## one P atom on free-standing monolayer 1H-MoS2 lacking two S atoms, one from each face and as near each other as possible
transition-state theory on rev-vdW-DF2 on r2SCAN+rVV10 geometries results
remark: not checked against measurements; bonds of the sheet break open; only between two bound sites, not for getting free; leaving the opening costs more; rough, by a factor of ten or more; no tunnelling
log10 of the hopping rate in 1/s over the barrier through the sheet, from the landing position at 25 °C: -23.5
log10 of the hopping rate in 1/s over the barrier through the sheet, from the landing position at 400 °C: -3.3

## one He atom on free-standing graphene with a divacancy whose 4 rim atoms each carry one H
transition-state theory on RPBE-D3(0) on r2SCAN+rVV10 geometries results
remark: not checked against measurements; rough, by a factor of ten or more; no tunnelling
log10 of the number of permeation-barrier crossings per pore per second from feed gas at 1 bar and 25 °C: -24.7
log10 of the number of permeation-barrier crossings per pore per second from feed gas at 1 bar and 400 °C: -7.2

## one O atom on free-standing monolayer 1H-WSe2 lacking two Se atoms, one from each face and as near each other as possible
transition-state theory on rev-vdW-DF2 on r2SCAN+rVV10 geometries results
remark: not checked against measurements; bonds of the sheet break open; only between two bound sites, not for getting free; assumes that the spin changes freely; leaving the opening costs more; rough, by a factor of ten or more; no tunnelling
log10 of the hopping rate in 1/s over the barrier through the sheet, from the landing position at 25 °C: -16.1
log10 of the hopping rate in 1/s over the barrier through the sheet, from the landing position at 400 °C: 0.2

## one Cl atom on free-standing monolayer 1H-MoS2 lacking two S atoms, one from each face and as near each other as possible
transition-state theory on r2SCAN+rVV10 results
remark: not checked against measurements; bonds of the sheet break open; rough, by a factor of ten or more; no tunnelling
log10 of the hopping rate in 1/s over the barrier through the sheet, from the landing position at 25 °C: -43.5
log10 ν₀ for crossing through the sheet from the landing site, 25 °C (ν₀ in s⁻¹): 12.5
log10 of the hopping rate in 1/s over the barrier through the sheet, from the landing position at 400 °C: -12.3
log10 ν₀ for crossing through the sheet from the landing site, 400 °C (ν₀ in s⁻¹): 12.5

## one F atom on free-standing monolayer 1H-MoS2 lacking two S atoms, one from each face and as near each other as possible
transition-state theory on r2SCAN+rVV10 results
remark: not checked against measurements; bonds of the sheet break open; only between two bound sites, not for getting free; leaving the opening costs more; rough, by a factor of ten or more; no tunnelling
log10 of the hopping rate in 1/s over the barrier through the sheet, from the landing position at 25 °C: -23.1
log10 ν₀ for crossing through the sheet from the landing site, 25 °C (ν₀ in s⁻¹): 12.7
log10 of the hopping rate in 1/s over the barrier through the sheet, from the landing position at 400 °C: -3.1
log10 ν₀ for crossing through the sheet from the landing site, 400 °C (ν₀ in s⁻¹): 12.8

## one Se atom on free-standing monolayer h-BN with a four-atom hole (one B and its three neighbours)
transition-state theory on RPBE-D3(0) on r2SCAN+rVV10 geometries results
remark: not checked against measurements; bonds of the sheet break open; only between two bound sites, not for getting free; leaving the opening costs more; rough, by a factor of ten or more; no tunnelling
log10 of the hopping rate in 1/s over the barrier through the sheet, from the landing position at 25 °C: -10.5
log10 of the hopping rate in 1/s over the barrier through the sheet, from the landing position at 400 °C: 2.2

## single Cl atom on free-standing 1L h-BN with a single B vacancy rimmed by 3 substitutional O atoms
transition-state theory on r2SCAN+rVV10 results
remark: not checked against measurements; bonds of the sheet break open; the atom probably desorbs more easily than it passes; rough, by a factor of ten or more; no tunnelling
log10 of the hopping rate in 1/s over the barrier through the sheet, from the landing position at 25 °C: -48.0
log10 ν₀ for crossing through the sheet from the landing site, 25 °C (ν₀ in s⁻¹): 10.7
log10 of the hopping rate in 1/s over the barrier through the sheet, from the landing position at 400 °C: -15.2
log10 ν₀ for crossing through the sheet from the landing site, 400 °C (ν₀ in s⁻¹): 10.8

## one Br atom on freestanding h-BN monolayer with a 4-atom nanopore (one B and its 3 nearest neighbours missing)
transition-state theory on RPBE-D3(0) on r2SCAN+rVV10 geometries results
remark: not checked against measurements; bonds of the sheet break open; rough, by a factor of ten or more; no tunnelling
log10 of the hopping rate in 1/s over the barrier through the sheet, from the landing position at 25 °C: -19.9
log10 of the hopping rate in 1/s over the barrier through the sheet, from the landing position at 400 °C: -2.3

## one Ne atom on free-standing monolayer 1H-WS2 with a vacancy of one W and three of its S neighbours (cut from the upper face)
transition-state theory on r2SCAN+rVV10 results
remark: not checked against measurements; the defect has reconstructed, with an atom moved to another site; rough, by a factor of ten or more; no tunnelling
log10 of the number of permeation-barrier crossings per pore per second from feed gas at 1 bar and 25 °C: -36.8
log₁₀ of the preexponential factor A in s⁻¹ for crossing the membrane, per opening, from gas at 25 °C and 1 bar: 5.9
log10 of the number of permeation-barrier crossings per pore per second from feed gas at 1 bar and 400 °C: -12.8
log₁₀ of the preexponential factor A in s⁻¹ for crossing the membrane, per opening, from gas at 400 °C and 1 bar: 6.1

## one S atom on free-standing graphene with a 21.8° tilt boundary of pentagons and heptagons
transition-state theory on RPBE-D3(0) on r2SCAN+rVV10 geometries results
remark: not checked against measurements; bonds of the sheet break open; a lower site may be missing; the atom probably desorbs more easily than it passes; rough, by a factor of ten or more; no tunnelling
log10 of the hopping rate in 1/s over the barrier through the sheet, from the landing position at 25 °C: -68.2
log10 of the hopping rate in 1/s over the barrier through the sheet, from the landing position at 400 °C: -23.4

## one NO molecule on free-standing monolayer h-BN with a ten-atom hole (two fused rings) whose 8 rim atoms each carry one H, the relaxed defect's two sides differ, and one is called the upper
transition-state theory on rev-vdW-DF2 on r2SCAN+rVV10 geometries results
remark: not checked against measurements; rough, by a factor of ten or more; no tunnelling
log10 of the number of permeation-barrier crossings per pore per second from feed gas at 1 bar and 25 °C: 4.8
log10 of the number of permeation-barrier crossings per pore per second from feed gas at 1 bar and 400 °C: 5.6

## one Br atom on free-standing monolayer 1H-WS2 with two S vacancies, one in each face and as close as they can be
transition-state theory on RPBE-D3(0) on r2SCAN+rVV10 geometries results
remark: not checked against measurements; bonds of the sheet break open; new bonds form within the sheet; an electronic state is unsure; the atom probably desorbs more easily than it passes; rough, by a factor of ten or more; no tunnelling
log10 of the hopping rate in 1/s over the barrier through the sheet, from the landing position at 25 °C: -70.0
log10 of the hopping rate in 1/s over the barrier through the sheet, from the landing position at 400 °C: -24.1

## lone HF molecule on pristine, unsupported monolayer InSe
transition-state theory on RPBE-D3(0) on r2SCAN+rVV10 geometries results
remark: not checked against measurements; bonds of the sheet break open; the molecule splits and forms again on the way; rough, by a factor of ten or more; no tunnelling
log10 of the number of permeation-barrier crossings per pore per second from feed gas at 1 bar and 25 °C: -22.6
log10 of the number of permeation-barrier crossings per pore per second from feed gas at 1 bar and 400 °C: -7.2

## one B atom on free-standing monolayer 1H-WSe2 lacking two Se atoms, one from each face and as near each other as possible
transition-state theory on RPBE-D3(0) on r2SCAN+rVV10 geometries results
remark: not checked against measurements; bonds of the sheet break open; only between two bound sites, not for getting free; leaving the opening costs more; rough, by a factor of ten or more; no tunnelling
log10 of the hopping rate in 1/s over the barrier through the sheet, from the landing position at 25 °C: 3.8
log10 of the hopping rate in 1/s over the barrier through the sheet, from the landing position at 400 °C: 8.9